Calculated properties

With optB88-vdW, we obtain for Mg2Zn2S3Se in P3m1 (remark: doubtful: it includes the strain energy of another functional's geometry) a heat of formation of -1.22 eV per atom.

With PBE+D3, we obtain for Al3GaP4 in P-43m a maximum phonon frequency at Γ (simulation cell) of 438.9 cm^-1.